{"compound": "SnGe4Si7", "space_group": "Cm", "method": "DFT-LDA", "calculated ε(lowest unoccupied) − ε(highest occupied) [eV]": 0.141, "calculated largest gap near EF [eV]": 0.221}
{"compound": "LiAlC2O6", "space_group": "R-3", "system": "N substituting for O, 1 in 24", "method": "HSE06@PBE", "calculated ε(lowest unoccupied) − ε(highest occupied) [eV]": 3.374, "total spin magnetic moment of the cell [μ_B]": 1, "largest atomic spin magnetic moment [μ_B]": 0.294}
{"compound": "ZnSiN2", "space_group": "No. 160", "system": "neutral V_Zn, simulation box of 28 atoms", "method": "PBE0", "calculated ε(lowest unoccupied) − ε(highest occupied) [eV]": 1.859, "largest atomic spin magnetic moment [μ_B]": 0.400}
{"compound": "chalcopyrite BeSiAs2", "system": "Se_As, sublattice concentration 1/16", "method": "HSE", "calculated ε(lowest unoccupied) − ε(highest occupied) [eV]": 0.000}
{"compound": "PbTlPS4", "space_group": "No. 62", "system": "Si_P, sublattice concentration 1/4", "method": "GGA-PBEsol", "calculated ε(lowest unoccupied) − ε(highest occupied) [eV]": 0.000}
{"compound": "InAlAsBi", "space_group": "No. 160", "system": "Si_As, sublattice concentration 1/7", "method": "r²SCAN", "calculated ε(lowest unoccupied) − ε(highest occupied) [eV]": 0.000}
{"compound": "NbP", "space_group": "I41md", "system": "W substituting for Nb, 1 in 18", "method": "GGA-PBEsol", "calculated ε(lowest unoccupied) − ε(highest occupied) [eV]": 0.000}
{"compound": "TiSnSe4", "space_group": "P3m1", "system": "neutral Se-on-Sn antisite, 24-atom cell", "method": "DFT-LDA", "calculated ε(lowest unoccupied) − ε(highest occupied) [eV]": 0.000}
{"compound": "ScYN2", "space_group": "No. 8", "system": "neutral Sc_Y (site 3 of 3), simulation box of 36 atoms", "method": "GGA-PBEsol", "calculated ε(lowest unoccupied) − ε(highest occupied) [eV]": 0.000}
{"compound": "GaIn3Te2Se2", "space_group": "No. 156", "method": "rev-vdW-DF2", "calculated ε(lowest unoccupied) − ε(highest occupied) [eV]": 0.103}
{"compound": "Bi5SbTe6", "space_group": "P3m1", "system": "neutral Te vacancy (site 3 of 6), 36-atom cell", "method": "PBE+D3(BJ)", "calculated ε(lowest unoccupied) − ε(highest occupied) [eV]": 0.000}
{"compound": "ordered InSe0.75S0.25", "space_group": "No. 156", "system": "Bi_Se (site 1 of 3), sublattice concentration 1/12", "method": "PBE+D3(BJ)", "calculated ε(lowest unoccupied) − ε(highest occupied) [eV]": 0.000}
{"compound": "Sc4YN5", "space_group": "C2/m", "system": "C substituting for N (next to 4 Sc and 2 Y), 4% C", "method": "GGA-PBE", "calculated ε(lowest unoccupied) − ε(highest occupied) [eV]": 0.000}
{"compound": "SnGeSi4", "space_group": "P3m1", "system": "As substituting for Si (next to 4 Si), 1 in 16", "method": "r²SCAN", "calculated ε(lowest unoccupied) − ε(highest occupied) [eV]": 0.000}
{"compound": "NaLiMn2O4", "space_group": "Pmm2", "system": "Ni substituting for Mn (site 2 of 2), 25% Ni", "method": "vdW-DF-C09", "calculated ε(lowest unoccupied) − ε(highest occupied) [eV]": 0.000}
{"compound": "AlF3", "space_group": "No. 63", "system": "Sn_Al (site 1 of 2), sublattice concentration 1/6", "method": "HSE06@PBE", "calculated ε(lowest unoccupied) − ε(highest occupied) [eV]": 1.278, "total spin magnetic moment of the cell [μ_B]": 1, "largest atomic spin magnetic moment [μ_B]": 0.361}
{"compound": "Sb2Te3", "space_group": "No. 166", "system": "neutral Sb_Te (3-fold site), simulation box of 35 atoms", "method": "PBEsol+D3", "calculated ε(lowest unoccupied) − ε(highest occupied) [eV]": 0.000}
{"compound": "MoSnS4", "space_group": "No. 187", "system": "neutral V_Mo, (0001)-oriented, in-plane biaxial strain of +2.4%, supercell size 24 atoms", "method": "DFT-LDA", "calculated ε(lowest unoccupied) − ε(highest occupied) [eV]": 0.000}
{"compound": "ordered Mg0.25Zn0.75O", "space_group": "No. 23", "system": "N_O, 1-in-16 doping, with -1.5% equibiaxial strain parallel to (100)", "method": "HSEsol", "calculated ε(lowest unoccupied) − ε(highest occupied) [eV]": 1.428, "total spin magnetic moment of the cell [μ_B]": 1, "largest atomic spin magnetic moment [μ_B]": 0.575}
{"compound": "Ga3As2Sb", "space_group": "No. 119", "system": "In_Ga (next to 4 As), sublattice concentration 1/15", "method": "PW91", "calculated ε(lowest unoccupied) − ε(highest occupied) [eV]": 0.000}
{"compound": "ordered Cd0.5Zn0.5O", "space_group": "No. 156", "method": "r²SCAN", "calculated ε(lowest unoccupied) − ε(highest occupied) [eV]": 0.135}
{"compound": "ordered Ga0.75Al0.25N", "space_group": "No. 65", "system": "C_N (next to 1 Al and 5 Ga), 25% C-doped", "method": "GGA-PBEsol", "calculated ε(lowest unoccupied) − ε(highest occupied) [eV]": 0.000}
{"compound": "WMoSe2Te2", "space_group": "P3m1", "system": "neutral Mo interstitial, 24-atom cell", "method": "rev-vdW-DF2", "calculated ε(lowest unoccupied) − ε(highest occupied) [eV]": 0.153}
{"compound": "ordered Ge0.625Si0.375", "space_group": "No. 160", "system": "neutral V_Si (site 5 of 6), simulation box of 48 atoms", "method": "GGA-PBE", "calculated ε(lowest unoccupied) − ε(highest occupied) [eV]": 0.000}